When HfGe (space group Cmcm, orthorhombic) is calculated with DFT (PBEsol), the λep is 0.268 and the electron mean free path (EMFP) at 300 K is 10.27 nm.
When CuW7 (space group C2/m, monoclinic) (at the lattice parameters of W7Ag) is calculated with DFT (PBEsol), the λep is 0.326 and the electron mean free path (EMFP) at 300 K is 8.853 nm.
We ran r2SCAN meta-GGA on VZrB4 (space group Immm, orthorhombic) (at the lattice parameters of TaVB4) and found that its λep is 0.267 and its electron mean free path (EMFP) at 300 K is 12.87 nm.
We ran DFT (PBEsol) on MoW2 (space group Cmmm, orthorhombic) and found that its λep is 0.316 and its electron mean free path (EMFP) at 300 K is 15.08 nm.
When Zr4CN3 (space group P2/m, monoclinic) is calculated with r2SCAN meta-GGA, the λep is 0.513 and the electron mean free path (EMFP) at 300 K is 6.370 nm.
We ran DFT (PBEsol) on Cu4NiPd (space group P4/mmm, tetragonal) (remark: doubtful) and found that its λep is 0.127.
We ran r2SCAN meta-GGA on GaTaHf (space group Ima2, orthorhombic) and found that its λep is 0.289 and its electron mean free path (EMFP) at 300 K is 8.229 nm.
When Ru2Mo (space group C2/c, monoclinic) (at the lattice parameters of MoNi2) is calculated with DFT (PBEsol), the λep is 0.472 and the electron mean free path (EMFP) at 300 K is 7.479 nm.
When Hf2N (space group Pnnm, orthorhombic) is calculated with DFT (PBEsol), the λep is 0.391 and the electron mean free path (EMFP) at 300 K is 5.865 nm.
We ran r2SCAN meta-GGA on SrCaAuAl (space group Amm2) and found that its λep is 0.519 and its electron mean free path (EMFP) at 300 K is 4.636 nm.
We ran DFT (PBEsol) on Ir2W (space group Cmcm, orthorhombic) (at the lattice parameters of WNi2) and found that its λep is 0.304 and its electron mean free path (EMFP) at 300 K is 11.22 nm.
When HfTa2AsP2 (space group Amm2, orthorhombic) (at the lattice parameters of Ta2NbAsP2) is calculated with DFT (PBEsol), the λep is 0.422 and the electron mean free path (EMFP) at 300 K is 3.664 nm.
When Sn2Au2CuAg3 (space group Amm2, orthorhombic) (at the lattice parameters of Ag3CuNi2Sn2) is calculated with DFT (PBEsol), the λep is 0.271 and the electron mean free path (EMFP) at 300 K is 15.75 nm.
When CuSbTe (space group Pmn2_1, orthorhombic) is calculated with r2SCAN meta-GGA, the λep is 0.460 and the electron mean free path (EMFP) at 300 K is 6.842 nm.
When AgY2Ge (space group Amm2, orthorhombic) (at the lattice parameters of Y2AgSi) is calculated with r2SCAN meta-GGA, the λep is 0.204 and the electron mean free path (EMFP) at 300 K is 7.266 nm.
When WV4Ti (space group F-43m, cubic) is calculated with r2SCAN meta-GGA (remark: doubtful), the λep is 1.756 and the electron mean free path (EMFP) at 300 K is 1.245 nm.
When Ta2TiC2 (space group Immm, orthorhombic) is calculated with r2SCAN meta-GGA, the λep is 0.459 and the electron mean free path (EMFP) at 300 K is 5.455 nm.
When NbZrN2 (space group Pmma, orthorhombic) (at the lattice parameters of TaNbN2) is calculated with DFT (PBEsol), the λep is 0.341 and the electron mean free path (EMFP) at 300 K is 7.885 nm.
When ZnIrTiMg (space group F-43m, cubic) is calculated with r2SCAN meta-GGA, the λep is 0.521 and the electron mean free path (EMFP) at 300 K is 3.082 nm.
When CuIrCa (space group Imma, orthorhombic) is calculated with r2SCAN meta-GGA, the λep is 0.816 and the electron mean free path (EMFP) at 300 K is 3.249 nm.
When InAu2Ba2 (space group Immm, orthorhombic) is calculated with r2SCAN meta-GGA, the λep is 0.539 and the electron mean free path (EMFP) at 300 K is 4.364 nm.
When InTi2C MAX phase (+3.6% (10-10) biaxial strain) is calculated with DFT (PBEsol), the λep is 0.138 and the electron mean free path (EMFP) at 300 K is 15.73 nm.
When Zr6AgGa (space group Pm-3) is calculated with r2SCAN meta-GGA, the λep is 0.660 and the electron mean free path (EMFP) at 300 K is 3.988 nm.
When TiNbZr2Si4 (space group Pm, monoclinic) is calculated with r2SCAN meta-GGA, the λep is 0.417 and the electron mean free path (EMFP) at 300 K is 6.143 nm.